Simulation summary

At the optB88-vdW//rev-vdW-DF2 level, OH adsorbed on Ir(211) precovered with 1.6 hfac per nm² (1.82 nm² cell, hfac: hexafluoroacetylacetonate) (remark: the same calculation in rev-vdW-DF2 missed its lab check on clean surfaces) shows a formation energy referenced to gas-phase H2O and H2 of -0.69 eV. According to HSE06, the Al_Zr–F_i pair in monoclinic ZrO2 (charge -1, spin 1/2, about C1 symmetry, nucleus: Al with 5 O at 1.83 to 2.14 Å, part of the defect, 3.62 Å from the atom with the most spin) (remark: this charge is never the stable one; the isotropic part lacks core polarization) has a smallest-magnitude principal value of the ²⁷Al hyperfine tensor of 0.41 MHz, an intermediate-magnitude principal value of the ²⁷Al hyperfine tensor of -0.51 MHz and a principal ²⁷Al hyperfine coupling of largest magnitude of -0.55 MHz. According to r2SCAN on HSE06 geometries, the Ca_Ga–Fe_Ga pair in gallium nitride (GaN) (charge -1, spin 5/2, about Cs symmetry, nucleus: Ga with 4 N at 1.94 to 1.96 Å, 3.19 Å from the atom with the most spin, mean of 2 alike) (remark: the isotropic part lacks core polarization; in a test radical the isotropic part was over 25% off the all-electron value) has an isotropic hyperfine parameter a(⁶⁹Ga) of 7.02 MHz and a ⁶⁹Ga anisotropic hyperfine parameter b (A∥ = a + 2b) of 0.96 MHz. According to transition-state theory on HSE06-D3(BJ)//r2SCAN+rVV10 with a ωB97M-V cluster correction, the etch step (*N)SiF3 + H2S(g) → *NH + SiF3(SH)(g) (H2S breaking the last Si-N back bond; once the site has reacted with 2 HF; the site also has a dative bond) on β-phase Si3N4 (0001) surface functionalized with NH2 at 6.0 groups/nm² and NH at 6.0 groups/nm² (1.50 nm² cell) (remark: r2SCAN+rVV10 missed its lab check on barriers; other bonds change too; the reference surface relaxed to a lower form) has a log₁₀ of the barrier-crossing rate (s⁻¹ per free site) from the gas phase at 25 °C and 1 Torr of -15.6, a log₁₀ of the barrier-crossing rate (s⁻¹ per free site) from the gas phase at 250 °C and 1 Torr of -8.0, a log₁₀ of the barrier-crossing rate (s⁻¹ per free site) from the gas phase at 600 °C and 1 Torr of -3.8, a log base 10 of the per-second reaction rate constant of the adsorbed species at 25 °C of -10.8, a log base 10 of the per-second reaction rate constant of the adsorbed species at 250 °C of -1.1 and a log base 10 of the per-second reaction rate constant of the adsorbed species at 600 °C of 4.0. At the ωB97M-V with measured sublimation enthalpies level, the reaction Ni(EtCp)2(g) + 5 H2(g) → Ni(s) + 7 C2H4(g) (remark: this method missed its lab check) shows a ΔHr at 298 K of 1.41 eV. According to HSE06, the Pt_Si–C_i pair in Si (net spin 1 μB at charge +1 and 0 μB at charge 0, in a metastable form at charge 0) (remark: the same atoms are lower as another defect) has a configuration coordinate displacement ΔQ for the +1/0 transition of 1.08 amu^½ Å and a peak atomic displacement for the +1/0 charge-state pair of 0.06 Å. According to RPBE//rev-vdW-DF2, the reaction cyclo[CH2CH2CHCHCH]* → CpH* + H* on Al/Ru-terminated RuAl(110) (remark: not checked against measurements) has a surface reaction energy ΔE, each adsorbate in its own cell of -0.35 eV. At the r2SCAN+rVV10 level, the etch step (*Ge)2(*GeBr)GeBr + Br2(g) → (*Ge)(*GeBr)GeBr2 + *GeBr (Br2 breaking the Ge-Ge back bond) on Ge(100)-(2×1), with one Br on each dimer atom (1.28 nm² cell) shows a shorter newly formed Ge-Br bond length in the product of 2.35 Å and a r(Ge-Br), longer new bond, product of 2.39 Å.